When gaseous TiCl4(PH3)⁺ (doublet, in loosely held pieces, cation of: tetrachloro(phosphine)titanium) is calculated with ωB97X-D3(BJ) (remark: DFT may falsely share the charge between the ion's pieces), the minimum Ti-Cl distance is 2.118 Å and the R_Ti–P is 3.787 Å. We ran ωB97X-D3(BJ) on gaseous TiCl4(SMe2)⁻ (doublet, anion of: tetrachloro(dimethyl sulfide)titanium) and found that its length of the shortest bond between central Ti and ligand Cl is 2.311 Å, its maximum Ti–Cl distance (central atom to ligand) is 2.317 Å, its R_Ti–S is 2.672 Å, its smallest angle subtended at titanium by two bonded chlorine atoms is 96 °, its largest ∠Cl–Ti–Cl is 126 ° and its minimum Cl-Ti-S angle is 79 °. When gaseous TiCl3(O2CH) is calculated with PBE0-D3(BJ), the smallest Ti-Cl interatomic distance, central atom to ligand is 2.169 Å, the largest Ti-Cl separation between central Ti and a ligand Cl is 2.183 Å, the smallest Ti-O interatomic distance, central atom to ligand is 2.014 Å, the largest Ti-O separation between central Ti and a ligand O is 2.129 Å, the intrinsic atomic orbital charge on the central Ti is 1.30 e and the q(Ti) of the central atom from Bader analysis is 2.16 e. When gaseous TiCl3(OiPr)⁻ (doublet, anion of: trichloro(isopropoxo)titanium) is calculated with ωB97X-D3(BJ), the length of the shortest bond between central Ti and ligand Cl is 2.308 Å, the maximum Ti–Cl distance (central atom to ligand) is 2.329 Å, the R_Ti–O is 1.818 Å, the smallest angle subtended at titanium by two bonded chlorine atoms is 107 °, the largest ∠Cl–Ti–Cl is 110 ° and the minimum Cl-Ti-O angle is 104 °. When gaseous TiCl3(iPr-amd) (iPr-amd: N,N'-diisopropylacetamidinato) is calculated with PBE0-D3(BJ), the smallest Ti-Cl interatomic distance, central atom to ligand is 2.187 Å, the largest Ti-Cl separation between central Ti and a ligand Cl is 2.238 Å, the smallest Ti-N interatomic distance, central atom to ligand is 2.024 Å, the largest Ti-N separation between central Ti and a ligand N is 2.066 Å, the intrinsic atomic orbital charge on the central Ti is 1.28 e and the q(Ti) of the central atom from Bader analysis is 2.15 e. We ran ωB97X-D3(BJ) on gaseous TiCl4(AsH3) (name: (arsine)tetrachlorotitanium) and found that its length of the shortest bond between central Ti and ligand Cl is 2.186 Å, its maximum Ti–Cl distance (central atom to ligand) is 2.200 Å, its R_Ti–As is 2.720 Å, its minimum As-Ti-Cl angle is 81 °, its max. bond angle As-Ti-Cl is 180 ° and its smallest angle subtended at titanium by two bonded chlorine atoms is 99 °. We ran ωB97X-D3(BJ) on gaseous TiCl3(OAc) (name: (acetato)trichlorotitanium) and found that its length of the shortest bond between central Ti and ligand Cl is 2.167 Å, its maximum Ti–Cl distance (central atom to ligand) is 2.184 Å, its length of the shortest bond between central Ti and ligand O is 1.992 Å, its maximum Ti–O distance (central atom to ligand) is 2.109 Å, its smallest angle subtended at titanium by two bonded chlorine atoms is 102 ° and its largest ∠Cl–Ti–Cl is 113 °. We ran PBE0-D3(BJ) on gaseous TiCl3(dmp) (dmp: 3-dimethylaminopropyl) and found that its smallest Ti-Cl interatomic distance, central atom to ligand is 2.220 Å, its largest Ti-Cl separation between central Ti and a ligand Cl is 2.237 Å, its Ti-C bond distance, center to ligand is 2.091 Å, its Ti-N bond distance, center to ligand is 2.310 Å, its intrinsic atomic orbital charge on the central Ti is 1.26 e and its q(Ti) of the central atom from Bader analysis is 2.04 e.